DFT-HSE06 gives Y$_{2}$ZnS$_{4}$ thiospinel an electronic permittivity of 5.46, a refractive index of 2.34, a birefringence of 0.000, a reflectance below the gap of 0.161 and an electronic polarisability of 23.6 Å³ per formula unit.
r2SCAN and HSE06 gives SrIrTeO$_{6}$ (space group P312) an electronic permittivity of 4.01, an ionic permittivity of 5.43, a refractive index of 2.00, a birefringence of 0.411, a reflectance below the gap of 0.111 and an electronic polarisability of 15.3 Å³ per formula unit.
DFT-HSE06 predicts that Ag$_{4}$Bi$_{2}$O$_{5}$ (space group Pnna) has an electronic permittivity of 5.77, a refractive index of 2.40, a birefringence of 0.087, a reflectance below the gap of 0.170 and an electronic polarisability of 26.7 Å³ per formula unit.
DFT-HSE06 predicts that Sr5(PO4)3Cl (space group P63/m) has an electronic permittivity of 2.76, a refractive index of 1.66, a birefringence of 0.003, a reflectance below the gap of 0.062 and an electronic polarisability of 27.0 Å³ per formula unit. When Sr5(PO4)3Cl (P63/m) is measured, the refractive index is 1.655 (hexagonal, at 589 nm, along c).
DFT-HSE06 predicts that tetragonal chalcocite (Cu$_{2}$S) has an electronic permittivity of 8.97, a refractive index of 2.99, a birefringence of 0.074, a reflectance below the gap of 0.249 and an electronic polarisability of 7.57 Å³ per formula unit.
DFT-HSE06 predicts that Ba$_{2}$Ag$_{5}$BiS$_{6}$ (space group C2/m) has an electronic permittivity of 7.13, a refractive index of 2.67, a birefringence of 0.226, a reflectance below the gap of 0.207 and an electronic polarisability of 53.2 Å³ per formula unit.
DFT-HSE06 predicts that CaAu$_{2}$F$_{12}$ (space group P$\bar{4}$m2) has an electronic permittivity of 2.41, a refractive index of 1.55, a birefringence of 0.006, a reflectance below the gap of 0.047 and an electronic polarisability of 17.9 Å³ per formula unit.
DFT-r2SCAN predicts that GaHfF$_{5}$ (space group C2/c) (remark: has imaginary modes) has an electronic permittivity of 2.54, a refractive index of 1.59, a birefringence of 0.038, a reflectance below the gap of 0.052, an electronic polarisability of 9.84 Å³ per formula unit and a highest polar longitudinal frequency of 594 cm-1.
DFT-r2SCAN gives Y$_{2}$(SeO$_{3}$)$_{3}$ (space group P$\bar{1}$) an electronic permittivity of 3.31, an ionic permittivity of 5.21, a refractive index of 1.82, a birefringence of 0.138, a reflectance below the gap of 0.085 and an electronic polarisability of 22.3 Å³ per formula unit.
r2SCAN and PBEsol gives GdBiO$_{4}$ (space group C2/c) an electronic permittivity of 6.46, an ionic permittivity of 13.1, a refractive index of 2.54, a birefringence of 0.190, a reflectance below the gap of 0.189 and an electronic polarisability of 12.6 Å³ per formula unit.
r2SCAN+U and HSE06 predicts that NbVO4 (space group C2/m) has an electronic permittivity of 4.60, an ionic permittivity of 11.4, a refractive index of 2.15, a birefringence of 0.084, a reflectance below the gap of 0.133 and an electronic polarisability of 10.0 Å³ per formula unit.
DFT-r2SCAN gives LuInO$_{3}$ (space group P6$_{3}$cm) an electronic permittivity of 4.17, an ionic permittivity of 9.01, a refractive index of 2.04, a birefringence of 0.041, a reflectance below the gap of 0.117 and an electronic polarisability of 8.30 Å³ per formula unit.
DFT-r2SCAN predicts that Li$_{2}$Cr$_{2}$O$_{7}$·2H$_{2}$O (space group C2/c) has an electronic permittivity of 2.93, an ionic permittivity of 3.67, a refractive index of 1.71, a birefringence of 0.068, a reflectance below the gap of 0.069 and an electronic polarisability of 16.9 Å³ per formula unit.
DFT-r2SCAN gives SrGe(BO$_{3}$)$_{2}$ (space group R$\bar{3}$) an electronic permittivity of 3.04, an ionic permittivity of 5.88, a refractive index of 1.74, a birefringence of 0.112, a reflectance below the gap of 0.074 and an electronic polarisability of 10.5 Å³ per formula unit.
DFT-HSE06 predicts that CeSi$_{3}$N$_{5}$ (space group P2$_{1}$2$_{1}$2$_{1}$) has an electronic permittivity of 4.82, a refractive index of 2.19, a birefringence of 0.016, a reflectance below the gap of 0.140 and an electronic polarisability of 14.1 Å³ per formula unit.
DFT-r2SCAN predicts that Ba$_{4}$ZrN$_{4}$ (space group P$\bar{1}$) has an electronic permittivity of 6.79, an ionic permittivity of 20.2, a refractive index of 2.61, a birefringence of 0.177, a reflectance below the gap of 0.198 and an electronic polarisability of 31.9 Å³ per formula unit.
DFT-HSE06 predicts that Sr$_{3}$GeSe$_{4}$ (space group Pmm2) has an electronic permittivity of 6.42, a refractive index of 2.53, a birefringence of 0.280, a reflectance below the gap of 0.188 and an electronic polarisability of 35.7 Å³ per formula unit.
r2SCAN and r2SCAN+rVV10 predicts that CuSnSbSe$_{3}$ (space group P2$_{1}$/m) (remark: has imaginary modes) has an electronic permittivity of 23.4, a refractive index of 4.84, a birefringence of 1.131, a reflectance below the gap of 0.432, an electronic polarisability of 30.9 Å³ per formula unit and a highest polar longitudinal frequency of 188 cm-1.
DFT-HSE06 predicts that cubic Cu$_{3}$N has an electronic permittivity of 8.44, a refractive index of 2.91, a birefringence of 0.000, a reflectance below the gap of 0.238 and an electronic polarisability of 9.24 Å³ per formula unit.
DFT-r2SCAN predicts that Ba$_{4}$Mg(CN$_{2}$)$_{4}$F$_{2}$ (space group P2$_{1}$/c) has an electronic permittivity of 3.41, an ionic permittivity of 7.86, a refractive index of 1.85, a birefringence of 0.074, a reflectance below the gap of 0.088 and an electronic polarisability of 30.5 Å³ per formula unit.
DFT-HSE06 gives GeSeS (space group P2$_{1}$/c) an electronic permittivity of 5.38, a refractive index of 2.32, a birefringence of 0.183, a reflectance below the gap of 0.158 and an electronic polarisability of 10.9 Å³ per formula unit.
DFT-HSE06 predicts that weberite-type Ag$_{2}$Te$_{2}$O$_{7}$ has an electronic permittivity of 4.93, a refractive index of 2.22, a birefringence of 0.216, a reflectance below the gap of 0.144 and an electronic polarisability of 19.2 Å³ per formula unit.
DFT-HSE06 gives LiBiO$_{2}$ (space group P4/nmm) an electronic permittivity of 6.36, a refractive index of 2.52, a birefringence of 0.747, a reflectance below the gap of 0.187 and an electronic polarisability of 8.40 Å³ per formula unit.
DFT-HSE06 gives AgNO$_{3}$ (space group R3c) an electronic permittivity of 3.08, a refractive index of 1.75, a birefringence of 0.314, a reflectance below the gap of 0.075 and an electronic polarisability of 6.14 Å³ per formula unit. Experiment gives AgNO3 (Pbca) a refractive index of 1.744 (293 K).